Relaxed structures from a DFT study of these cases:
- H2 adsorbed on amorphous TiO2 with 4.1 OH per nm², carrying the product of O-H* + MoCp2H2 → O-MoH(C5H5)2* + H2
- the reaction MoH(C5H5)2* + H2 → MoH2(C5H5)2* + H* (with that H on an atom that held the fragment, and then MoC10H12 leaves to the gas) on amorphous TiO2 with 4.1 OH per nm², carrying the product of O-H* + MoCp2H2 → O-MoH(C5H5)2* + H2
- the reaction MoH(C5H5)2* + H2 → MoH2(C5H5)* + CpH on amorphous TiO2 with 4.1 OH per nm², carrying the product of O-H* + MoCp2H2 → O-MoH(C5H5)2* + H2

They can include metastable forms and reference structures, such as a clean host or a free molecule. Learned potentials proposed many of the starting structures, and made any amorphous part.

A slab (C10H16MoO75Ti36), relaxed in r2SCAN+rVV10 with the first 47 atoms held:
138
Lattice="13 0 0 -6.5 11.2583 0 0 0 30" pbc="T T F"
O 7.145 3.862 6
O -3.152 5.491 6.403
O 4.19 3.112 6.476
O 3.922 0.177 6.751
Ti 8.773 4.061 6.781
O -2.293 8.465 6.923
O 9.6 2.466 7.042
Ti 5.65 3.967 7.07
Ti -2.344 6.75 7.476
Ti 3.905 1.723 7.724
O 5.365 5.664 7.66
Ti -2.189 10.043 7.885
O -0.652 6.258 7.987
Ti 9.406 1.253 8.396
O 8.118 4.448 8.43
O 4.618 8.38 8.356
O 4.009 11.092 8.418
O 5.609 2.754 8.466
O 7.615 0.843 8.588
O 2.293 1.978 8.579
O -0.467 9.516 8.633
O -3.709 9.711 8.83
Ti 5.281 6.845 9.042
O 4.681 0.531 9.054
O -3.212 6.684 9.059
O 7.301 7.459 9.077
O 1.489 4.777 9.332
O 6.505 10.214 9.358
Ti 4.756 9.804 9.48
Ti 6.247 1.338 9.596
Ti 8.244 5.801 9.605
Ti 0.102 5.889 9.558
Ti -5.104 9.102 9.731
O 9.808 2.031 9.946
O 3.756 6.204 9.909
Ti 1.299 1.832 10.098
Ti 0.307 9.35 10.187
O 2.165 9.78 10.227
O -0.526 1.768 10.281
O 6.402 5.481 10.282
O 0.693 7.411 10.531
Ti 2.87 4.807 10.566
O -1.097 5.112 10.661
O 4.293 3.589 10.766
O 5.373 8.192 10.752
O -0.17 11.157 10.923
O 1.778 0.325 10.963
O 6.77 2.575 11.071
Ti 10.993 1.412 11.2
O 8.901 5.037 11.155
O 4.373 10.726 11.249
O 1.802 3.082 11.342
O -1.386 8.982 11.274
O -4.394 8.743 11.429
Ti 5.796 4.278 11.453
Ti -2.451 4.941 11.833
Ti 2.689 10.119 11.961
O 10.699 3.041 12.147
O 1.956 5.516 12.103
O 8.762 0.699 12.168
Ti 1.502 7.294 12.297
Ti -2.844 8.563 12.328
O 4.668 5.608 12.366
Ti 5.066 7.545 12.388
O 3.12 8.137 12.373
O 0.932 9.353 12.433
O -2.436 6.756 12.517
Ti -0.751 10.399 12.618
Ti 2.149 0.078 12.716
Ti 7.427 1.804 12.651
O -2.709 10.588 12.742
O 6.792 6.957 12.962
O 11.932 1.179 13.12
Ti 1.878 3.391 13.214
O 6.308 3.912 13.324
O 6.216 0.733 13.464
O 2.196 1.64 13.571
O 5.471 8.963 13.554
O -5.575 10.321 13.601
O -2.177 4.749 13.773
O 0.471 6.887 13.838
Ti -1.441 2.964 13.861
H 0.211 5.956 13.934
O 0.277 3.658 13.975
Ti 7.302 8.312 13.995
O -1.17 9.141 13.962
O 8.33 2.585 14.094
O -3.775 8.154 14.05
O 3.517 10.506 14.067
Ti 5.529 10.869 14.138
O 3.247 4.024 14.24
Ti 4.763 4.97 14.189
Ti -2.91 6.413 14.419
O 4.34 6.691 14.676
H 7.039 0.309 14.999
Ti 7.467 4.149 15.034
O 8.545 5.571 14.991
O 10.714 2.437 15.339
Ti -0.386 8.278 15.321
O 1.389 8.807 15.421
H -4.525 10.068 15.388
O 7.819 0.293 15.583
O -1.633 6.842 15.558
Ti 2.703 10.02 15.619
O 12.521 0.075 15.737
Ti 9.005 1.832 15.732
O 5.87 4.678 15.686
O 6.787 7.981 15.69
H 3.63 0.828 15.766
H 1.4 1.749 15.959
Ti 5.037 7.584 16.12
O 4.029 9.032 16.426
C -4.256 10.446 16.35
C 3.123 0.276 16.542
O 8.131 3.15 16.51
H -0.029 3.657 16.596
H 10.806 0.248 16.768
O 9.833 0.324 16.772
O -0.929 9.178 16.813
H -1.843 9.104 17.109
Mo 0.965 0.845 17.283
C 0.06 2.99 17.437
H 11.076 2.041 17.518
H 5.39 5.688 17.456
O 4.993 6.559 17.61
C -4.74 9.975 17.611
H 7.639 9.11 17.772
C 3.173 0.533 17.927
C -0.95 2.149 17.948
H 2.127 3.4 18.188
C 1.214 2.831 18.264
H 3.74 1.316 18.403
C -4.159 10.83 18.585
C -0.474 1.436 19.06
C 0.872 1.874 19.275
H -4.3 10.748 19.65
H 11.965 0.734 19.656
H 1.505 1.585 20.096

A slab (C10H18MoO75Ti36), relaxed in r2SCAN+rVV10 with the first 47 atoms held:
140
Lattice="13 0 0 -6.5 11.2583 0 0 0 30" pbc="T T F"
O 7.145 3.862 6
O -3.152 5.491 6.403
O 4.19 3.112 6.476
O 3.922 0.177 6.751
Ti 8.773 4.061 6.781
O -2.293 8.465 6.923
O 9.6 2.466 7.042
Ti 5.65 3.967 7.07
Ti -2.344 6.75 7.476
Ti 3.905 1.723 7.724
O 5.365 5.664 7.66
Ti -2.189 10.043 7.885
O -0.652 6.258 7.987
Ti 9.406 1.253 8.396
O 8.118 4.448 8.43
O 4.618 8.38 8.356
O 4.009 11.092 8.418
O 5.609 2.754 8.466
O 7.615 0.843 8.588
O 2.293 1.978 8.579
O -0.467 9.516 8.633
O -3.709 9.711 8.83
Ti 5.281 6.845 9.042
O 4.681 0.531 9.054
O -3.212 6.684 9.059
O 7.301 7.459 9.077
O 1.489 4.777 9.332
O 6.505 10.214 9.358
Ti 4.756 9.804 9.48
Ti 6.247 1.338 9.596
Ti 8.244 5.801 9.605
Ti 0.102 5.889 9.558
Ti -5.104 9.102 9.731
O 9.808 2.031 9.946
O 3.756 6.204 9.909
Ti 1.299 1.832 10.098
Ti 0.307 9.35 10.187
O 2.165 9.78 10.227
O -0.526 1.768 10.281
O 6.402 5.481 10.282
O 0.693 7.411 10.531
Ti 2.87 4.807 10.566
O -1.097 5.112 10.661
O 4.293 3.589 10.766
O 5.373 8.192 10.752
O -0.17 11.157 10.923
O 1.778 0.325 10.963
O 6.77 2.575 11.071
Ti 10.993 1.412 11.199
O 8.901 5.038 11.155
O 4.374 10.725 11.248
O 1.801 3.082 11.342
O -1.385 8.982 11.277
O -4.398 8.741 11.429
Ti 5.796 4.278 11.453
Ti -2.451 4.941 11.832
Ti 2.689 10.118 11.96
O 10.698 3.041 12.147
O 1.956 5.517 12.102
O 8.764 0.698 12.169
Ti 1.503 7.295 12.297
Ti -2.847 8.563 12.326
O 4.667 5.609 12.364
Ti 5.067 7.546 12.388
O 3.121 8.138 12.372
O 0.933 9.352 12.433
O -2.435 6.757 12.517
Ti 7.428 1.802 12.65
Ti -0.751 10.397 12.62
Ti 2.151 0.079 12.719
O -2.709 10.585 12.742
O 6.792 6.958 12.961
O 11.934 1.179 13.118
Ti 1.879 3.391 13.214
O 6.306 3.914 13.324
O 6.217 0.732 13.464
O 2.204 1.642 13.571
O 5.475 8.967 13.55
O -5.569 10.324 13.61
O -2.172 4.75 13.772
O 0.473 6.888 13.84
Ti -1.441 2.964 13.858
H 0.21 5.958 13.933
O 0.278 3.655 13.974
O -3.773 8.155 14.049
Ti 7.304 8.312 13.994
O -1.162 9.15 13.974
O 8.326 2.585 14.094
O 3.52 10.506 14.069
Ti 5.53 10.871 14.139
O 3.246 4.028 14.241
Ti 4.762 4.972 14.187
Ti -2.907 6.414 14.418
O 4.336 6.696 14.669
H 7.043 0.306 14.997
Ti 7.466 4.152 15.032
O 8.548 5.571 14.988
O 10.71 2.438 15.332
Ti -0.376 8.275 15.324
O 1.399 8.807 15.419
H -4.538 10.041 15.423
O 7.821 0.292 15.584
O -1.63 6.843 15.557
Ti 2.708 10.023 15.622
O 12.516 0.079 15.739
Ti 9.002 1.834 15.733
O 5.87 4.687 15.684
O 6.784 7.973 15.686
H 3.665 0.746 15.863
H 1.435 1.702 15.959
Ti 5.035 7.579 16.117
O 4.035 9.034 16.43
C -4.288 10.404 16.396
O 8.129 3.153 16.509
H 0.03 3.649 16.541
C 3.118 0.207 16.62
O 9.835 0.331 16.776
H 10.809 0.265 16.769
O -0.911 9.159 16.829
H -1.817 9.061 17.139
Mo 0.955 0.834 17.292
C 0.098 2.999 17.397
H 11.092 2.098 17.49
H 5.383 5.683 17.451
O 4.987 6.554 17.607
C -4.821 9.942 17.641
H 7.526 9.098 17.782
C -0.934 2.193 17.923
C 3.135 0.454 18.007
H 2.172 3.378 18.149
C 1.246 2.832 18.233
H 3.71 1.219 18.505
C -4.245 10.775 18.635
H 4.828 9.499 18.967
C -0.478 1.496 19.053
C 0.877 1.907 19.263
H 5.074 9.298 19.64
H 11.945 0.815 19.658
H -4.428 10.699 19.695
H 1.501 1.617 20.092

A slab (C10H18MoO75Ti36), relaxed in r2SCAN+rVV10 with the first 47 atoms held:
140
Lattice="13 0 0 -6.5 11.2583 0 0 0 30" pbc="T T F"
O 7.145 3.862 6
O -3.152 5.491 6.403
O 4.19 3.112 6.476
O 3.922 0.177 6.751
Ti 8.773 4.061 6.781
O -2.293 8.465 6.923
O 9.6 2.466 7.042
Ti 5.65 3.967 7.07
Ti -2.344 6.75 7.476
Ti 3.905 1.723 7.724
O 5.365 5.664 7.66
Ti -2.189 10.043 7.885
O -0.652 6.258 7.987
Ti 9.406 1.253 8.396
O 8.118 4.448 8.43
O 4.618 8.38 8.356
O 4.009 11.092 8.418
O 5.609 2.754 8.466
O 7.615 0.843 8.588
O 2.293 1.978 8.579
O -0.467 9.516 8.633
O -3.709 9.711 8.83
Ti 5.281 6.845 9.042
O 4.681 0.531 9.054
O -3.212 6.684 9.059
O 7.301 7.459 9.077
O 1.489 4.777 9.332
O 6.505 10.214 9.358
Ti 4.756 9.804 9.48
Ti 6.247 1.338 9.596
Ti 8.244 5.801 9.605
Ti 0.102 5.889 9.558
Ti -5.104 9.102 9.731
O 9.808 2.031 9.946
O 3.756 6.204 9.909
Ti 1.299 1.832 10.098
Ti 0.307 9.35 10.187
O 2.165 9.78 10.227
O -0.526 1.768 10.281
O 6.402 5.481 10.282
O 0.693 7.411 10.531
Ti 2.87 4.807 10.566
O -1.097 5.112 10.661
O 4.293 3.589 10.766
O 5.373 8.192 10.752
O -0.17 11.157 10.923
O 1.778 0.325 10.963
O 6.771 2.577 11.071
Ti 10.992 1.409 11.199
O 8.9 5.043 11.157
O 4.374 10.724 11.248
O -1.384 8.984 11.279
O 1.807 3.074 11.351
O -4.394 8.725 11.422
Ti 5.796 4.279 11.453
Ti -2.452 4.944 11.833
Ti 2.687 10.12 11.961
O 10.691 3.042 12.143
O 1.954 5.518 12.099
O 8.765 0.7 12.17
Ti 1.502 7.295 12.298
Ti -2.848 8.561 12.324
O 4.663 5.607 12.366
Ti 5.063 7.545 12.385
O 3.12 8.138 12.373
O 0.933 9.354 12.433
O -2.426 6.757 12.52
Ti -0.752 10.399 12.623
Ti 2.15 0.089 12.721
Ti 7.43 1.807 12.652
O -2.714 10.585 12.742
O 6.79 6.954 12.954
O 11.934 1.181 13.107
Ti 1.876 3.381 13.22
O 6.306 3.915 13.324
O 6.216 0.738 13.46
O 2.172 1.636 13.616
O 5.473 8.963 13.552
O -5.565 10.309 13.577
O -2.182 4.746 13.773
O 0.473 6.891 13.841
Ti -1.449 2.961 13.852
H 0.208 5.962 13.936
O 0.269 3.66 13.965
O -3.772 8.153 14.045
Ti 7.303 8.307 13.984
O -1.156 9.162 13.984
O 8.326 2.587 14.099
O 3.525 10.513 14.074
Ti 5.539 10.87 14.13
O 3.242 4.023 14.246
Ti 4.76 4.97 14.19
Ti -2.906 6.413 14.42
O 4.337 6.692 14.678
H 7.046 0.312 14.987
Ti 7.468 4.151 15.034
O 8.545 5.574 14.991
O 10.711 2.421 15.328
Ti -0.37 8.28 15.329
H -4.376 10.05 15.325
O 1.409 8.806 15.42
O 7.823 0.295 15.576
O -1.631 6.85 15.555
Ti 2.713 10.026 15.626
O 12.577 0.083 15.705
Ti 9.003 1.832 15.742
O 5.866 4.677 15.686
O 6.789 7.966 15.677
H 3.465 0.993 15.881
Ti 5.04 7.587 16.117
H 0.293 3.361 16.264
C -4.178 10.402 16.316
O 4.045 9.042 16.429
O 8.133 3.157 16.513
C 3.017 0.326 16.602
O 9.808 0.328 16.806
O -0.896 9.162 16.835
H 10.773 0.243 16.894
H -1.808 9.103 17.141
C 0.292 2.845 17.209
H 11.213 2.084 17.413
H 5.393 5.686 17.44
Mo 0.829 0.62 17.46
C -4.641 9.806 17.515
O 5 6.557 17.607
H 7.802 8.888 17.583
C -0.81 2.184 17.838
C 3.016 0.465 18.025
H 2.358 3.157 17.958
C 1.37 2.756 18.122
H 6.253 10.793 18.144
H 3.524 1.238 18.577
C -4.208 10.631 18.599
C -0.423 1.728 19.119
C 0.931 2.069 19.295
H 6.032 8.015 19.532
H -4.33 10.417 19.649
H 11.953 1.196 19.819
H 6.355 8.553 19.933
H 1.536 1.831 20.156

A slab (C10H16MoO75Ti36), relaxed in r2SCAN+rVV10 with the first 47 atoms held:
138
Lattice="13 0 0 -6.5 11.2583 0 0 0 30" pbc="T T F"
O 7.145 3.862 6
O -3.152 5.491 6.403
O 4.19 3.112 6.476
O 3.922 0.177 6.751
Ti 8.773 4.061 6.781
O -2.293 8.465 6.923
O 9.6 2.466 7.042
Ti 5.65 3.967 7.07
Ti -2.344 6.75 7.476
Ti 3.905 1.723 7.724
O 5.365 5.664 7.66
Ti -2.189 10.043 7.885
O -0.652 6.258 7.987
Ti 9.406 1.253 8.396
O 8.118 4.448 8.43
O 4.618 8.38 8.356
O 4.009 11.092 8.418
O 5.609 2.754 8.466
O 7.615 0.843 8.588
O 2.293 1.978 8.579
O -0.467 9.516 8.633
O -3.709 9.711 8.83
Ti 5.281 6.845 9.042
O 4.681 0.531 9.054
O -3.212 6.684 9.059
O 7.301 7.459 9.077
O 1.489 4.777 9.332
O 6.505 10.214 9.358
Ti 4.756 9.804 9.48
Ti 6.247 1.338 9.596
Ti 8.244 5.801 9.605
Ti 0.102 5.889 9.558
Ti -5.104 9.102 9.731
O 9.808 2.031 9.946
O 3.756 6.204 9.909
Ti 1.299 1.832 10.098
Ti 0.307 9.35 10.187
O 2.165 9.78 10.227
O -0.526 1.768 10.281
O 6.402 5.481 10.282
O 0.693 7.411 10.531
Ti 2.87 4.807 10.566
O -1.097 5.112 10.661
O 4.293 3.589 10.766
O 5.373 8.192 10.752
O -0.17 11.157 10.923
O 1.778 0.325 10.963
O 6.769 2.576 11.071
Ti 10.993 1.412 11.2
O 8.901 5.038 11.155
O 4.373 10.725 11.249
O 1.801 3.081 11.343
O -1.386 8.982 11.275
O -4.396 8.741 11.429
Ti 5.795 4.279 11.453
Ti -2.451 4.941 11.833
Ti 2.689 10.118 11.961
O 10.699 3.04 12.147
O 1.956 5.516 12.103
O 8.763 0.699 12.168
Ti 1.502 7.294 12.297
Ti -2.846 8.562 12.327
O 4.667 5.609 12.365
Ti 5.066 7.546 12.388
O 3.12 8.137 12.373
O 0.932 9.353 12.433
O -2.435 6.756 12.517
Ti 7.427 1.803 12.649
Ti -0.751 10.398 12.619
Ti 2.149 0.078 12.717
O -2.71 10.586 12.742
O 6.791 6.957 12.962
O 11.934 1.179 13.12
Ti 1.878 3.39 13.216
O 6.306 3.913 13.324
O 6.215 0.733 13.463
O 2.199 1.64 13.574
O 5.473 8.965 13.553
O -5.573 10.322 13.603
O -2.173 4.749 13.773
O 0.471 6.888 13.838
Ti -1.44 2.964 13.861
H 0.21 5.957 13.934
O 0.278 3.655 13.978
O -3.774 8.154 14.05
Ti 7.303 8.312 13.994
O -1.167 9.144 13.967
O 8.327 2.585 14.092
O 3.518 10.506 14.067
Ti 5.529 10.87 14.14
O 3.247 4.025 14.24
Ti 4.762 4.972 14.189
Ti -2.909 6.413 14.419
O 4.337 6.694 14.674
H 7.038 0.307 14.995
Ti 7.466 4.15 15.032
O 8.547 5.57 14.989
O 10.71 2.437 15.335
Ti -0.383 8.278 15.323
O 1.393 8.805 15.422
H -4.527 10.069 15.39
O 7.818 0.292 15.579
O -1.632 6.842 15.558
Ti 2.704 10.02 15.62
O 12.521 0.077 15.738
Ti 9.001 1.832 15.731
O 5.87 4.685 15.685
O 6.786 7.978 15.689
H 3.64 0.811 15.802
H 1.407 1.738 15.973
Ti 5.036 7.583 16.119
O 4.032 9.035 16.426
C -4.263 10.434 16.359
O 8.127 3.15 16.508
C 3.121 0.256 16.569
H 0.02 3.669 16.611
O 9.829 0.326 16.774
H 10.802 0.252 16.776
O -0.924 9.173 16.818
H -1.836 9.095 17.117
Mo 0.959 0.833 17.292
C 0.085 2.994 17.448
H 11.09 2.072 17.479
H 5.387 5.69 17.46
O 4.99 6.562 17.612
C -4.763 9.956 17.611
H 7.608 9.094 17.758
C -0.945 2.16 17.931
C 3.158 0.501 17.956
H 2.144 3.366 18.238
C 1.222 2.81 18.292
H 3.728 1.276 18.446
C -4.187 10.799 18.598
C -0.499 1.429 19.045
C 0.849 1.848 19.288
H 11.918 0.733 19.626
H -4.342 10.71 19.661
H 1.463 1.543 20.118

A slab (C10H16MoO75Ti36), relaxed in r2SCAN+rVV10 with the first 47 atoms held:
138
Lattice="13 0 0 -6.5 11.2583 0 0 0 30" pbc="T T F"
O 7.145 3.862 6
O -3.152 5.491 6.403
O 4.19 3.112 6.476
O 3.922 0.177 6.751
Ti 8.773 4.061 6.781
O -2.293 8.465 6.923
O 9.6 2.466 7.042
Ti 5.65 3.967 7.07
Ti -2.344 6.75 7.476
Ti 3.905 1.723 7.724
O 5.365 5.664 7.66
Ti -2.189 10.043 7.885
O -0.652 6.258 7.987
Ti 9.406 1.253 8.396
O 8.118 4.448 8.43
O 4.618 8.38 8.356
O 4.009 11.092 8.418
O 5.609 2.754 8.466
O 7.615 0.843 8.588
O 2.293 1.978 8.579
O -0.467 9.516 8.633
O -3.709 9.711 8.83
Ti 5.281 6.845 9.042
O 4.681 0.531 9.054
O -3.212 6.684 9.059
O 7.301 7.459 9.077
O 1.489 4.777 9.332
O 6.505 10.214 9.358
Ti 4.756 9.804 9.48
Ti 6.247 1.338 9.596
Ti 8.244 5.801 9.605
Ti 0.102 5.889 9.558
Ti -5.104 9.102 9.731
O 9.808 2.031 9.946
O 3.756 6.204 9.909
Ti 1.299 1.832 10.098
Ti 0.307 9.35 10.187
O 2.165 9.78 10.227
O -0.526 1.768 10.281
O 6.402 5.481 10.282
O 0.693 7.411 10.531
Ti 2.87 4.807 10.566
O -1.097 5.112 10.661
O 4.293 3.589 10.766
O 5.373 8.192 10.752
O -0.17 11.157 10.923
O 1.778 0.325 10.963
O 6.769 2.575 11.071
Ti 10.993 1.412 11.2
O 8.902 5.037 11.155
O 4.373 10.726 11.249
O 1.801 3.082 11.343
O -1.386 8.982 11.274
O -4.394 8.741 11.428
Ti 5.795 4.279 11.453
Ti -2.451 4.94 11.833
Ti 2.689 10.118 11.961
O 10.7 3.04 12.148
O 1.956 5.516 12.103
O 8.762 0.698 12.169
Ti 1.502 7.294 12.297
Ti -2.845 8.562 12.327
O 4.667 5.608 12.366
Ti 5.066 7.545 12.387
O 3.12 8.137 12.373
O 0.932 9.353 12.433
O -2.435 6.756 12.517
Ti -0.751 10.398 12.618
Ti 2.149 0.077 12.716
Ti 7.427 1.804 12.65
O -2.709 10.587 12.742
O 6.791 6.956 12.961
O 11.934 1.179 13.12
Ti 1.878 3.39 13.215
O 6.308 3.912 13.324
O 6.215 0.733 13.464
O 2.196 1.639 13.573
O 5.471 8.962 13.554
O -5.575 10.319 13.597
O -2.175 4.749 13.773
O 0.471 6.887 13.838
Ti -1.44 2.964 13.861
H 0.21 5.956 13.934
O 0.278 3.657 13.977
O -3.774 8.153 14.049
Ti 7.303 8.311 13.994
O -1.168 9.142 13.965
O 8.329 2.584 14.093
O 3.518 10.506 14.067
Ti 5.53 10.869 14.138
O 3.248 4.023 14.239
Ti 4.763 4.97 14.19
Ti -2.909 6.413 14.42
O 4.34 6.691 14.677
H 7.039 0.307 14.998
Ti 7.467 4.149 15.033
O 8.546 5.57 14.99
O 10.713 2.436 15.337
Ti -0.384 8.278 15.322
O 1.392 8.805 15.421
H -4.526 10.061 15.381
O 7.819 0.292 15.582
O -1.632 6.842 15.559
Ti 2.704 10.019 15.619
O 12.527 0.075 15.736
H 3.62 0.83 15.74
Ti 9.004 1.831 15.731
O 5.87 4.679 15.686
O 6.789 7.98 15.689
H 1.405 1.759 15.978
Ti 5.039 7.584 16.12
C -4.248 10.44 16.341
O 4.031 9.033 16.426
C 3.124 0.276 16.522
O 8.131 3.149 16.509
H 0.009 3.672 16.636
H 10.804 0.247 16.773
O 9.832 0.323 16.773
O -0.925 9.177 16.815
H -1.839 9.106 17.112
Mo 0.97 0.835 17.288
H 11.093 2.051 17.484
C 0.079 2.988 17.466
H 5.391 5.689 17.457
O 4.995 6.561 17.611
C -4.719 9.968 17.605
H 7.668 9.099 17.771
C 3.185 0.537 17.906
C -0.944 2.142 17.939
C 1.217 2.804 18.309
H 2.134 3.368 18.262
H 3.755 1.323 18.376
C -4.135 10.829 18.573
C -0.493 1.4 19.045
C 0.852 1.827 19.294
H 11.929 0.693 19.618
H -4.262 10.745 19.64
H 1.466 1.52 20.123

A slab (C10H18MoO75Ti36), relaxed in r2SCAN+rVV10 with the first 47 atoms held:
140
Lattice="13 0 0 -6.5 11.2583 0 0 0 30" pbc="T T F"
O 7.145 3.862 6
O -3.152 5.491 6.403
O 4.19 3.112 6.476
O 3.922 0.177 6.751
Ti 8.773 4.061 6.781
O -2.293 8.465 6.923
O 9.6 2.466 7.042
Ti 5.65 3.967 7.07
Ti -2.344 6.75 7.476
Ti 3.905 1.723 7.724
O 5.365 5.664 7.66
Ti -2.189 10.043 7.885
O -0.652 6.258 7.987
Ti 9.406 1.253 8.396
O 8.118 4.448 8.43
O 4.618 8.38 8.356
O 4.009 11.092 8.418
O 5.609 2.754 8.466
O 7.615 0.843 8.588
O 2.293 1.978 8.579
O -0.467 9.516 8.633
O -3.709 9.711 8.83
Ti 5.281 6.845 9.042
O 4.681 0.531 9.054
O -3.212 6.684 9.059
O 7.301 7.459 9.077
O 1.489 4.777 9.332
O 6.505 10.214 9.358
Ti 4.756 9.804 9.48
Ti 6.247 1.338 9.596
Ti 8.244 5.801 9.605
Ti 0.102 5.889 9.558
Ti -5.104 9.102 9.731
O 9.808 2.031 9.946
O 3.756 6.204 9.909
Ti 1.299 1.832 10.098
Ti 0.307 9.35 10.187
O 2.165 9.78 10.227
O -0.526 1.768 10.281
O 6.402 5.481 10.282
O 0.693 7.411 10.531
Ti 2.87 4.807 10.566
O -1.097 5.112 10.661
O 4.293 3.589 10.766
O 5.373 8.192 10.752
O -0.17 11.157 10.923
O 1.778 0.325 10.963
O 6.783 2.573 11.067
Ti 10.99 1.423 11.198
O 8.902 5.045 11.156
O 1.801 3.083 11.34
O -1.372 8.978 11.307
O 4.39 10.724 11.274
Ti 5.81 4.259 11.445
O -4.409 8.74 11.429
Ti -2.451 4.95 11.836
Ti 2.668 10.128 11.96
O 10.688 3.055 12.149
O 1.966 5.511 12.107
O 8.765 0.712 12.162
Ti 1.515 7.297 12.297
Ti -2.861 8.569 12.317
O 4.696 5.587 12.374
Ti 5.088 7.504 12.369
O 3.131 8.126 12.364
O 0.937 9.351 12.431
O -2.442 6.766 12.525
Ti -0.745 10.409 12.642
Ti 2.158 0.092 12.722
Ti 7.448 1.841 12.675
O -2.706 10.575 12.743
O 6.819 6.98 12.978
O 11.934 1.198 13.074
Ti 1.892 3.404 13.213
O 6.354 3.89 13.314
O 6.234 0.762 13.457
O 5.471 8.955 13.498
O 2.231 1.657 13.56
O -5.582 10.356 13.615
O -2.166 4.762 13.781
O 0.47 6.889 13.835
Ti -1.443 2.993 13.869
H 0.191 5.963 13.925
Ti 5.432 10.814 13.925
O 0.286 3.641 13.975
Ti 7.323 8.356 14.009
O 3.506 10.491 14.019
O 8.385 2.58 14.129
O -3.757 8.191 14.054
O -1.102 9.245 14.071
O 3.263 4.046 14.237
Ti 4.802 4.955 14.202
Ti -2.909 6.436 14.429
O 4.414 6.682 14.69
H 7.08 0.322 15.02
O 8.554 5.581 15.007
Ti 7.512 4.131 15.055
Ti -0.314 8.268 15.345
O 1.483 8.786 15.333
H -3.725 10.457 15.3
O 10.784 2.437 15.376
O -1.631 6.877 15.545
O 7.868 0.3 15.592
Ti 2.726 10.017 15.629
O 5.778 11.152 15.635
H 4.424 1.292 15.665
O 5.889 4.609 15.693
O 6.804 8.037 15.694
Ti 9.071 1.839 15.792
H 0.128 0.227 16.054
H 1.378 1.103 16.057
Ti 5.069 7.589 16.15
C -3.341 10.804 16.242
C 4.023 0.658 16.441
O 4.008 9.001 16.449
O 8.179 3.164 16.541
H -0.142 2.972 16.614
H 2.366 3.957 16.568
O 9.852 0.337 16.813
H 10.826 0.286 16.817
O -0.642 9.068 16.928
H -1.512 9.256 17.299
C 0.582 2.902 17.408
C 1.914 3.404 17.376
H 5.439 5.649 17.429
C -3.612 10.197 17.492
Mo 2.108 1.146 17.577
O 5.041 6.518 17.599
H -4.256 9.345 17.646
C 4.293 0.725 17.845
H 0.873 0.073 17.982
H 4.957 1.427 18.323
C -2.915 10.923 18.499
C 2.509 3.08 18.636
C 0.359 2.277 18.657
H -0.554 1.794 18.966
H 3.501 3.359 18.951
C 1.548 2.372 19.426
H -2.9 10.689 19.551
H 1.682 2.005 20.43
